Simulation summary

1. otherwise uncovered AlN(11$\bar{2}$0), reaction N2H4(g) + H* → N2H3* + H2(g) (exchange with a surface group; the molecule's H atom bonds to the surface group's H atom, and the rest of the molecule stays on the surface) at a surface Al atom, 1.07 nm² cell: RPBE//r2SCAN+rVV10 (remark: not checked against measurements) adsorption energy E$_{ads}$ of the reactant (negative = exothermic) -1.46 eV, net energy change from isolated reactants to isolated products -0.77 eV, energy of the adsorbed products relative to the separated reactants, prior to desorption -0.75 eV, volatile by-product desorption energy -0.02 eV
2. MgZnO$_{2}$ in space group Pmc2₁ doped to 2.6×10²¹ cm⁻³ with Ce on the Mg sublattice (12.5% of sites), ordered alloy, periodic array of neutral dopants, at the undoped r2SCAN lattice, no spin-orbit coupling: HSE06 on r2SCAN geometries (remark: this method missed its lab check) Moss–Burstein shift from rigid-band filling of the pure host to the same electron concentration 1.617 eV, m*$_{e}$,opt of the undoped host in the RBA at matched carrier density 0.575 m0, ħω_p (unscreened, undoped host in the RBA, equal electron density) 2.52 eV